Calculated properties

| crystal | symmetry | system | method | remark | result |
|---|---|---|---|---|---|
| adsorbate-free Cu(100) | - | C atom (bonded to O and 2 C, and to Cu of the surface; C-O 1.32 Å, C-C 1.39 to 1.52 Å, C-surface Cu 2.28 Å) of intact adsorbed hexafluoroacetylacetone (enol), θ = 0.99 nm⁻² | PBEsol ΔSCF on r2SCAN+rVV10 geometries | not checked against measurements | core-level C 1s binding-energy shift (relative to C bonded to O and 2 C in gaseous Hhfac, 1.23, 1.43 and 1.54 Å from its heavy neighbours, after adding the adsorbate-free surface's work function) -3.91 eV |
| bond cleavage in adsorbed SiBr2I yielding SiBrI* + Br* on the Mo/Si termination of tetragonal MoSi2(110) | - | - | harmonic transition-state theory on optB88-vdW//rev-vdW-DF2 | the same calculation in rev-vdW-DF2 missed its lab check on barriers | log10 k_fwd (s⁻¹) at 200 °C 11.9; log10 k_fwd (s⁻¹) at 300 °C 12.0; log10 k_fwd (s⁻¹) at 400 °C 12.0; 300 °C reverse rate constant per site at unit coverages, log10(k/s⁻¹) 8.9 |
| Pd on Zr's site in amorphous ZrB2 | - | mean over sites | RPBE on r2SCAN geometries | not checked against measurements; a learned potential made the glass; some hops differ from the host atom's; some hops end in hardly any well; sites were chosen for an easy hop of the host's atom | ΔQ relative to Zr self-diffusion (ΔE_m − E_b, vacancy mechanism, E_b > 0 for attraction) -0.88 eV |
| AlN (aluminium nitride) | - | Li_Al defect, total spin moment of 2 μB in the 0 charge state and 1 μB in the -1 charge state | HSE06 | such energies were too low in their lab check | vertical luminescence energy for conduction-band electron capture, initial defect charge 0 3.77 eV; Franck-Condon photoionization energy for electron release from charge -1 5.17 eV; photon energy of vertical emission on hole capture at charge -1, if radiative 0.42 eV; vertical hole photoionization energy of the defect in charge state 0 1.82 eV |
| hydroxylated monoclinic HfO2(-111), with 2.3 terminal OH and 2.3 bridging OH per nm² | - | band of the Hf-O stretch of O bonded to Hf and Mo (mixed with the skeletal bend at Mo bonded to five O; the lower in wavenumber of 2 such; 3 modes per cell) at the reacting site after the step O-MoO2Cl* + H2O → O-MoO2(OH)* + HCl (earlier: MoO2Cl2 binds at O-H and loses Cl as HCl), 1.3 nm² cell | r2SCAN+rVV10 | such values missed their lab check in r2SCAN+rVV10; the product may have lower forms; less sure, as it couples to atoms that were held | intensity-weighted ⟨ν̃_harm⟩ 374 cm-1; harmonic freq. (deuterated, H → D) 355 cm-1 |
| surface reaction HF(a) → F(a) + H(a) over Si-terminated Mo3Si(110) precovered by F at 17.7 per nm² | - | A = 1.35 nm² | harmonic transition-state theory on r2SCAN+rVV10//rev-vdW-DF2 | the same calculation in rev-vdW-DF2 missed its lab check on clean surfaces' barriers; the surface itself rearranges; the layer rearranges into a higher form than its reference, and a lower one may exist; the barrier may be too high, as the path starts above the reactants' lowest state | 300 °C reverse rate constant per site at unit coverages, log10(k/s⁻¹) -2.1 |
| a free-standing (101) film of 8 cation layers cut from polar orthorhombic (Pca21) ZrO2 | - | polar axis c, with 3 NH3 taken up on each face per 37 Å² cell | r2SCAN+rVV10 | not checked against measurements; it may have no barrier to the lower form; sensitive to the arrangement of H; only metastable; the k-mesh can miss a band edge | ionisation potential at the negatively polarised face 4.47 eV; EA (negative polar face) 1.89 eV |
| thermal ALD of Ni on Ni(111) from NiCl2, then O2, then NH3 | - | doses: 10 Pa for 2 s then 100 Pa for 10 s then 100 Pa for 10 s, with 5 s purges | a mean-field microkinetic model on RPBE//rev-vdW-DF2 (worse than guessing on published processes) | this model missed its lab check; growth may be false or begin too cold, as the functionals may put it too far downhill; saturation is unsure, as dense layers rebuild the surface; no growth of Ni | net growth per cycle (GPC) of Ni at 300 °C 0.00 atoms/nm²; net growth per cycle (GPC) of Ni at 400 °C 0.0095 atoms/nm² |
| fluorine-terminated (0001) surface of α-quartz SiO2 (9.7 F atoms per nm²) | - | etch step (*O)SiF3 + CF4(g) → *OCF3 + SiF4(g) (CF4 breaking the last Si-O back bond; once the site has reacted with 1 HF), in-plane cell area of 1.44 nm² | RPBE//r2SCAN+rVV10 | r2SCAN+rVV10 missed its lab check on barriers | activation barrier relative to the adsorbed reactants 5.42 eV; transition-state energy relative to the separated reactants 5.54 eV; reverse barrier height measured from the adsorbed product state 5.46 eV; overall E_a (max. rise from any state to a later one, incl. desorption) 5.54 eV |
| 4H-SiC (P63mc) with Bi on 0.781% of the C sites (3.8×10²⁰ cm⁻³) | - | periodic array of neutral dopants, site beside 4 Si (hexagonal), at the undoped r2SCAN lattice, site symmetry 3m, no spin-orbit coupling | r2SCAN | not checked against measurements; another form is close in energy, and other methods may prefer it; its carriers are neither clearly free nor bound | computed ⟨E⟩ − E_v of the minority-spin impurity band in the bandgap 0.27 eV; computed bottom of the dopant-induced minority-spin band in the bandgap, referenced to the top of the valence band 0.07 eV; computed upper limit of the minority-spin band of impurity gap states above the valence-band maximum (VBM) 0.59 eV; occupied fraction of the minority-spin impurity band in the gap 100 %; Bi character of the minority-spin in-gap impurity band 26 %; degree of localisation of the minority-spin in-gap impurity band on the atoms neighbouring Bi 13 % |
| GaAs (gallium monoarsenide) | - | O_As defect, total spin moment of 0 μB in the +1 charge state and 1 μB in the 0 charge state | r2SCAN | one charge is never the lowest (negative U); such values missed their lab check | ΔE_rel at q = +1, initial geometry q = 0 0.38 eV; S (q = +1, from the q = 0 geometry) 28; effective mode energy in charge state +1, one-dimensional +1/0 configuration coordinate 13 meV; ΔE_rel at q = 0, initial geometry q = +1 0.27 eV; S (q = 0, from the q = +1 geometry) 20; effective mode energy in charge state 0, one-dimensional +1/0 configuration coordinate 13 meV |
| clean W(110) surface after addition of 4.7 Cl/nm² | - | recoil ejection of W from the surface, out-of-plane outward kick to W, recoil energy 13.31 eV, surface bonds 10 W-W and 2 W-Cl, 1.83 Å below the highest atom, 0.85 nm² cell, T 0 K, one MD run | r2SCAN molecular dynamics | - | W rise (t = 15.08 fs) 0.55 Å; W rise (t = 31.74 fs) 1.08 Å; W rise (t = 47.96 fs) 1.52 Å; W rise (t = 70.16 fs) 2.05 Å; W rise (t = 95.94 fs) 2.58 Å; W rise (t = 122.73 fs) 3.03 Å |
| amorphous In-Ga-Zn oxide (In:Ga:Zn = 5:1:3) | - | O atom (bonded to 2 In and 2 Zn at 2.01 to 2.22 Å), defect-free, quenched sample 6 | r2SCAN with semicore states | such values missed their lab check; a learned potential made the glass | C_Q(¹⁷O) 2.45 MHz |
| amorphous In-Zn-O with In:Zn = 5:1 | - | O atom (bonded to 3 In; to 4 In without the defect; 2.38 Å from the defect) at an O vacancy (charge +2; the missing O was bonded to 4 In; nearest metals In at 2.1 Å, In at 2.4 Å, In at 2.6 Å, In at 3.1 Å and In at 3.1 Å) | r2SCAN | such values missed their lab check; a learned potential made the glass | C_Q(¹⁷O) 5.63 MHz; EFG asymmetry parameter η 0.13 |
| gaseous Co(CO)2(NO)(NMe3)⁻ | - | doublet, in loosely held pieces, anion of: dicarbonyl(nitrosyl)(trimethylamine)cobalt | ωB97X-D3(BJ) | - | distance between the closest pair of cobalt and carbon atoms 1.760 Å; distance between the closest pair of cobalt and nitrogen atoms 1.721 Å |
| dissociation of adsorbed CN into C* and N* on Rh(100) | - | - | RPBE//rev-vdW-DF2 | - | transition-state energy relative to the adsorbed reactant 1.72 eV |
| Pt-Al compound PtAl | P2_13, #198 | unsupported 1.22-nm-thick nanosheet with (100) faces, made, 10 atomic layers, both surfaces ending in Al/Pt, truncated 0.92 Å above the next Al/Pt layer, ordered top-side F adsorbate layer, 4.2 × 10¹⁴ atoms/cm² | RPBE on rescaled r2SCAN geometries | - | N(E_F) per atom of the conductor 0.240 states/(eV atom) |
| SrF2 (111) | - | ligand transfer F* + AlCl(CH3)2 → CH3* + AlFCl(CH3), which hands CH3 to a top Sr atom (originally bonded to 7 F), cell area 1.29 nm² | transition-state theory on rev-vdW-DF2//r2SCAN+rVV10 | r2SCAN+rVV10 missed its lab check on barriers; a higher saddle may lie on the way; the products lie above the transition state | common logarithm of the reaction frequency per free site in s⁻¹ at 350 °C, gas supplied at 1 Torr -7.2; log10 of the rate constant (s⁻¹) from the adsorbed state at 150 °C -15.8; log10 of the rate constant (s⁻¹) from the adsorbed state at 250 °C -10.4; log10 of the rate constant (s⁻¹) from the adsorbed state at 350 °C -6.7 |
| amorphous-phase Y2Si2O7 | - | one triplet O2 molecule, lowest-energy solute site in one amorphous cell, centred 2.36 Å from the nearest atom of the solute-free host, minimum solute–host separation r(O–Y) = 2.55 Å | r2SCAN+rVV10 | not checked against measurements; a learned potential made the glass; the search can miss sites where the gas takes an electron or reacts | incorporation energy E_inc (free-gas reference, negative means bound) 0.13 eV; zero-point energy correction to the solution energy 0.05 eV |
| rutile SnO2 | P42/mnm | Ni on Sn's site, charge -1, spin 3/2, about D2h symmetry, nucleus: Sn with 6 O at 2.04 to 2.09 Å, 3.15 Å from the atom with the most spin, mean of 2 alike | PBEsol on HSE06 geometries | the ground state is unsure | local spin population from Voronoi analysis 0.000 electrons |
| tantalum nitride Ta4N5 | I4/m, #87 | antimony diffusing interstitially | optB86b-vdW on r2SCAN geometries | not checked against measurements; a lower, disordered structure isn't counted; a lower resting form isn't counted; a lower path may be missing | energy barrier for migration parallel to [001] 4.16 eV; E_m (3D), upper bound 4.62 eV; transition-state solution energy of Sb, highest saddle, vs. elemental bulk Sb 10.94 eV; activation energy for migration as a true interstitial, with no stop on a host atom's site 3.96 eV |
| Ta2C (ditantalum carbide) | P-3m1, #164 | iron diffusing by the vacancy mechanism, at a Ta lattice site with a paired Ta vacancy, rich limits bounded by the pure elements or by spontaneously forming vacancies, no competing compounds included | PBEsol on r2SCAN geometries | the same calculation in r2SCAN missed its lab check; diffusion in real samples may be far faster | diffusion activation energy at the equilibrium vacancy concentration under Ta-rich conditions 7.99 eV; diffusion activation energy at the equilibrium vacancy concentration under C-rich conditions 6.99 eV |
| bare InP(110) | - | etch step *InF + HF(g) → *InF-F + H (on 1 P), where F is shared with In (HF splitting its H-F bond; once the site has reacted with 1 HF), 1.47 nm² cell | transition-state theory on rev-vdW-DF2//r2SCAN+rVV10 | not checked against measurements; a barrierless path may exist; a higher saddle may lie on the way; a lower path may exist | log10 of the rate constant (s⁻¹) from the adsorbed state at 25 °C 3.9; log10 of the rate constant (s⁻¹) from the adsorbed state at 250 °C 8.1; log10 of the rate constant (s⁻¹) from the adsorbed state at 600 °C 10.4 |
| bare monoclinic WO3(001) | - | reaction MeOH → OMe* + H* (dissociative adsorption), 1.08 nm² cell | r2SCAN+rVV10 | - | ΔZPE_ads before reaction 0.09 eV; change in zero-point energy from the separated reactants to the product 0.05 eV |
| amorphous In-Ga-Zn-O (In:Ga:Zn = 2:3:1) | - | Ga atom (bonded to 4 O; 3.66 Å from the defect) at an O vacancy with one H 2.1 Å away (charge -1; as H on metal; the missing O was bonded to 1 In and 2 Ga; the metals nearest to the vacant site are Ga at 1.6 Å, Ga at 1.6 Å, In at 2.3 Å, Ga at 3.5 Å and Ga at 3.8 Å) | r2SCAN | not checked against measurements; a learned potential made the glass; metals trap two of the electrons, and in HSE06 such forms are almost never as stable as charge +1; without the cell's charged background, about 0.2 eV higher per unit of positive charge; with the core hole its sign may differ | ΔE_B(Ga 1s, initial state) with respect to the pristine-film Ga average -0.05 eV; defect-induced initial-state shift in the Ga 1s binding energy of the same atom -0.09 eV |
| 2-atom Pd cluster on β-Si3N4(10-10) with 4.5 NH2 and 4.5 NH per nm² | - | most favorable adsorption geometry found, cluster unreacted with the surface | PBEsol | the same calculation in r2SCAN+rVV10 missed its lab check | excess energy per atom relative to the bulk metal 2.20 eV; binding energy per atom relative to free atoms (positive = bound) 2.24 eV |
| amorphous In-Ga-O with In:Ga = 1:5 | - | O atom (bonded to 1 In and 2 Ga; 2.81 Å from the defect) at an O vacancy holding one H (charge -1; as H on metal; the missing O was bonded to 3 Ga; nearest metals Ga at 1.8 Å, Ga at 1.8 Å, Ga at 2.0 Å, Ga at 3.3 Å and Ga at 3.6 Å) | r2SCAN | not checked against measurements; a learned potential made the glass; metals trap two of the electrons, and in HSE06 such forms are almost never as stable as charge +1; without the cell's charged background, about 0.2 eV higher per unit of positive charge; with the core hole its sign may differ | ΔE_B(O 1s, initial state) with respect to the pristine-film O average -0.62 eV; defect-induced initial-state shift in the O 1s binding energy of the same atom -0.24 eV |
| α-AlF3 (11-20) | - | reaction Al* + 3 F* + 3 HNMe2(g) → Al vacancy + Al(NMe2)3(g) + 3 HF(g) at a top Al atom (originally bonded to 5 F), cell area 1.39 nm² | HSE06-D3(BJ)//r2SCAN+rVV10 | r2SCAN+rVV10 missed its lab check on which materials etch | overall ΔE per removed atom 6.89 eV |
| gaseous SnF4(SMe2) | - | name: (dimethyl sulfide)tetrafluorotin | binary-encounter-Bethe (BEB) theory on G0W0 levels//ωB97X-D3(BJ) | not checked against measurements | total electron-impact ionization cross section Q_ion(100 eV) 16.6 Å²; total electron-impact ionization cross section Q_ion(200 eV) 14.1 Å²; total electron-impact ionization cross section Q_ion(500 eV) 8.78 Å²; total electron-impact ionization cross section Q_ion(1000 eV) 5.45 Å² |
| bare Ta(110) | - | surface Ta atom (bonded to 10 Ta, and to C and Ru of the adsorbate; level with the adsorbate-free surface's top heavy atom; one of 3 alike) beside the adsorbed product of the step Ru(dmbd)(CO)3 → Ru(dmbd)(CO)2* + CO* (dmbd = 2,3-dimethylbutadiene), coverage 0.81 per nm² | r2SCAN on r2SCAN+rVV10 geometries | the product may have lower forms | ground-state QTAIM charge of Ta 0.39 e; Bader atomic charge q(Ta) in the core-hole final state, hole charge counted -0.38 e; initial-state ΔBE(Ta 4f7/2) range across like atoms (max − min) 0.31 eV |
| amorphous In-Ga-O with In:Ga = 1:1 | - | O atom (bonded to 3 In at 2.05 to 2.14 Å), no defects, quench #8 | LAK on r2SCAN geometries | such values missed their lab check; a learned potential made the glass | C_Q(¹⁷O) 4.77 MHz |
| Cr segregated at the Σ5 (310)[001] symmetric tilt grain boundary in fcc Ir | - | 1 solute atom per 0.94 nm² | r2SCAN | only its sign was checked against measurements | Rice-Wang change in work of separation per solute atom, solute at its most stable site on either fracture surface (negative if embrittling) -0.15 eV; W_sep(segregated) − W_sep(clean), solute at the lowest-energy site on either fracture surface -0.03 J m-2 |